bixbyite In2O3 (Ia-3, no. 206), substitutional lithium impurity at the indium site (LiIn), charge -1, spin 1/2, on the In site with 6 O at a mean 2.19 Å, about C1 symmetry, nucleus: In with 6 O at 2.11 to 2.20 Å, 2.17 Å from the atom with the most spin
functional: DD-PBE0 on HSE06 geometries
remark: this charge is never the stable one; the isotropic part lacks core polarization
isotropic part of the ¹¹⁵In hyperfine interaction: -109 MHz
¹¹⁵In anisotropic HF coupling A_aniso (A∥ = A_iso + 2A_aniso): -3.21 MHz